Simulation summary

Formula; System; Method; Remark; Result
sulfur at the Σ19 (116)[1-10] symmetric tilt boundary of body-centered cubic Mo; solute concentration at the boundary of 1 atom/0.61 nm²; DFT (PBEsol); only its sign in r2SCAN was checked against measurements; change in ideal work of separation per segregant atom, Rice-Wang thermodynamic model, segregant remaining at its as-fractured site (negative if embrittling) -1.03 eV
Cu at the coincidence boundary between Mo (110) and TiN (001); Γ = 1/0.84 atoms/nm², 12:10 interface supercell, twisted by 26.2°, TiN lattice strained -1.9% and -4.1%; RPBE; "the same calculation in r2SCAN missed its lab check; an idealized interface, with no sites tried inside the TiN; the fracture surfaces are metastable"; Rice-Wang change in work of separation per solute atom, solute on the TiN fracture surface (negative if embrittling) 1.91 eV
Cu substituting for Co at the coincidence interface of Si-terminated CoSi2(111) with N-terminated WC-type TaN(0001); one solute atom per 0.86 nm², matched at 7:12 surface cells, rotated by 10.9°, TaN strained by -2.2% and -2.2%; RPBE; "the same calculation in r2SCAN missed its lab check; an idealized interface, with no sites tried inside the TaN; a lower structure may exist; the clean interface may be only metastable; the conductor would break within itself first; the fracture surfaces are metastable"; Rice-Wang change in work of separation per solute atom, solute on the CoSi2 fracture surface (negative if embrittling) -0.25 eV
Cl at the Σ3 (112)[1-10] symmetric tilt grain boundary in fcc Ir; one solute atom per 0.72 nm²; RPBE; only its sign in r2SCAN was checked against measurements; change in ideal work of separation per segregant atom, Rice-Wang thermodynamic model, segregant remaining at its as-fractured site (negative if embrittling) -3.61 eV
zirconium impurity at the (10-12)[1-210] symmetric tilt boundary in hexagonal close-packed ruthenium; solute concentration at the boundary of 1 atom/0.69 nm²; DFT (PBEsol); only its sign in r2SCAN was checked against measurements; ΔW_sep per solute atom (Rice-Wang), solute at the most stable site of either fracture surface, negative for embrittlement -0.66 eV
P substituting for Al at the coincidence interface of NiAl(110) with Ru(0001); one solute atom per 0.93 nm², matched at 8:15 surface cells, rotated by 30°, Ru strained by -0.2% and -2.2%; DFT (PBEsol); "the same calculation in r2SCAN missed its lab check; an idealized interface, with no sites tried inside the Ru; the conductor would break within itself first"; Rice-Wang change in work of separation per solute atom, solute on the NiAl fracture surface (negative if embrittling) -0.36 eV
H interstitial located at the Sigma 11 (113)[1-10] symmetric tilt boundary in fluorite NiSi2; solute concentration at the boundary of 1 atom/0.72 nm²; DFT (PBEsol); not checked against measurements; ΔW_sep per solute atom (Rice-Wang), solute at the most stable site of either fracture surface, negative for embrittlement -0.57 eV
C at the coincidence interface of Ru(0001) with β-Si3N4(0001); Γ = 1/1.58 atoms/nm², 25:3 interface supercell, twisted by 30°, Si3N4 lattice strained 2.6% and 2.6%; DFT (PBEsol); "the same calculation in r2SCAN missed its lab check; an idealized interface, with no sites tried inside the Si3N4"; free-surface minus interface segregation energy per solute atom (Rice-Wang, negative = embrittling), with the solute on the Ru fracture surface -0.44 eV